compound  symmetry  system  theory  result
alpha-AlLiO2  -  uniaxially strained by +2.4% along [1-100]  rigid-ion Morse (force field)  energy relative to the unstrained cell 4.734 meV/atom; uniaxial stress, positive in tension 7.820 GPa
Ca2InO6V  P4/mmm, no. 123  -  r2SCAN  density 4.587 g/cm³; mean distance to the nearest neighbour 2.074 Å; lattice constant a 3.968 Å; lattice constant c 7.859 Å; mean distance from the Ca site to its 12 nearest neighbours 2.801 Å
alpha-H2NNa  Fddd, no. 70  uniaxially strained by +4.5% along [001]  HSE06@PBE  calculated band gap 3.29 eV
CuNi  C2/m, no. 12  -  revTPSS  density of states within about 0.2 eV of the Fermi level 1.058 states/eV per atom; mean Fermi velocity 2.450 10⁵ m/s; spin polarisation near the Fermi level -50.35 %; largest spin moment on one atom 0.263 μB
GeSi5  P3m1, no. 156  external pressure of 2 GPa  PBE  lowest optical phonon at the zone centre (negative if imaginary) 61.27 cm⁻¹
HfZr2TiO8  P2/m  -  PBEsol  calculated band gap 2.38 eV
BaO6SrTi2  I4mm, no. 107  uniaxially strained by -1% along [100]  rigid-ion Morse (force field)  volume 12.4 Å³ per atom
SnTe4Ti  P2/m, no. 10  uniaxially strained by -1% along [010]  PBE  density of states within about 0.2 eV of the Fermi level 0.506 states/eV per atom